Computed values

Compound, Symmetry, System, Method, Remark, Result
γ-bismuth stannate, -, conduction electrons, HSE06 with spin–orbit coupling, -, Seebeck coefficient at 300 K (doping 1e+18 per cm³) -393 μV/K; Seebeck coefficient at 300 K (doping 1e+19 per cm³) -204 μV/K; Seebeck coefficient at 300 K (doping 1e+20 per cm³) -61 μV/K; Seebeck coefficient at 300 K (doping 1e+21 per cm³) -62 μV/K
ZnIn2SnP4, #121, p-type conduction, r2SCAN with spin–orbit coupling, -, Seebeck coefficient at 300 K (doping 1e+18 per cm³) 510 μV/K; Seebeck coefficient at 300 K (doping 1e+19 per cm³) 318 μV/K; Seebeck coefficient at 300 K (doping 1e+20 per cm³) 155 μV/K; Seebeck coefficient at 300 K (doping 1e+21 per cm³) 45 μV/K
LuAuSi, P-6m2, holes, r2SCAN with spin–orbit coupling, "The undoped crystal's own electrons and holes change the coefficient by 10 μV/K or more up to 10²⁰ per cm³ at 300 K, up to 10²⁰ at 600 K and up to 10²¹ at 900 K, and the second set's often at heavier doping and lower temperature too. Those values, of which some even have their sign reversed, hang on the overlap, and on giving electrons and holes the same relaxation time. r2SCAN can close a real gap. HSE06 gives these bands no gap", Seebeck coefficient at 300 K (doping 1e+18 per cm³) -11 μV/K; Seebeck coefficient at 300 K (doping 1e+19 per cm³) -11 μV/K; Seebeck coefficient at 300 K (doping 1e+20 per cm³) -9 μV/K; Seebeck coefficient at 300 K (doping 1e+21 per cm³) 0 μV/K
Ge2ON2, #36, conduction electrons, r2SCAN with spin–orbit coupling, -, Seebeck coefficient at 300 K (doping 1e+18 per cm³) -348 μV/K; Seebeck coefficient at 300 K (doping 1e+19 per cm³) -164 μV/K; Seebeck coefficient at 300 K (doping 1e+20 per cm³) -46 μV/K
AgSc(CO3)2, C2/c, holes, HSE06 with spin–orbit coupling, "The holes are so heavy that they may hop rather than move in bands, which the calculation assumes", Seebeck coefficient at 300 K (doping 1e+18 per cm³) 781 μV/K; Seebeck coefficient at 300 K (doping 1e+19 per cm³) 583 μV/K; Seebeck coefficient at 300 K (doping 1e+20 per cm³) 384 μV/K; Seebeck coefficient at 300 K (doping 1e+21 per cm³) 186 μV/K
In2SnO5, #63, conduction electrons, HSE06 with spin–orbit coupling, -, Seebeck coefficient at 300 K (doping 1e+18 per cm³) -314 μV/K; Seebeck coefficient at 300 K (doping 1e+19 per cm³) -136 μV/K; Seebeck coefficient at 300 K (doping 1e+20 per cm³) -35 μV/K
Sc2GeS4, #62, conduction electrons, HSE06 with spin–orbit coupling, -, Seebeck coefficient at 300 K (doping 1e+18 per cm³) -534 μV/K; Seebeck coefficient at 300 K (doping 1e+19 per cm³) -339 μV/K; Seebeck coefficient at 300 K (doping 1e+20 per cm³) -167 μV/K; Seebeck coefficient at 300 K (doping 1e+21 per cm³) -53 μV/K
Cd2Sn2Sb3As, #5, conduction electrons, HSE06 with spin–orbit coupling, -, Seebeck coefficient at 300 K (doping 1e+18 per cm³) -73 μV/K; Seebeck coefficient at 300 K (doping 1e+19 per cm³) -34 μV/K
Na3VOS3, #36, conduction electrons, r2SCAN with spin–orbit coupling, "The electrons are so heavy that they may hop rather than move in bands, which the calculation assumes", Seebeck coefficient at 300 K (doping 1e+18 per cm³) -731 μV/K; Seebeck coefficient at 300 K (doping 1e+19 per cm³) -533 μV/K; Seebeck coefficient at 300 K (doping 1e+20 per cm³) -336 μV/K; Seebeck coefficient at 300 K (doping 1e+21 per cm³) -147 μV/K
ZnGa2O4, Imma, holes, r2SCAN with spin–orbit coupling, -, Seebeck coefficient at 300 K (doping 1e+18 per cm³) 730 μV/K; Seebeck coefficient at 300 K (doping 1e+19 per cm³) 532 μV/K; Seebeck coefficient at 300 K (doping 1e+20 per cm³) 334 μV/K; Seebeck coefficient at 300 K (doping 1e+21 per cm³) 141 μV/K
Sr3LaP3, #198, conduction electrons, HSE06 with spin–orbit coupling, -, Seebeck coefficient at 300 K (doping 1e+18 per cm³) -588 μV/K; Seebeck coefficient at 300 K (doping 1e+19 per cm³) -392 μV/K; Seebeck coefficient at 300 K (doping 1e+20 per cm³) -209 μV/K; Seebeck coefficient at 300 K (doping 1e+21 per cm³) -94 μV/K
mercury(I) tellurite, #28, conduction electrons, HSE06 with spin–orbit coupling, -, Seebeck coefficient at 300 K (doping 1e+18 per cm³) -498 μV/K; Seebeck coefficient at 300 K (doping 1e+19 per cm³) -304 μV/K; Seebeck coefficient at 300 K (doping 1e+20 per cm³) -131 μV/K; Seebeck coefficient at 300 K (doping 1e+21 per cm³) -36 μV/K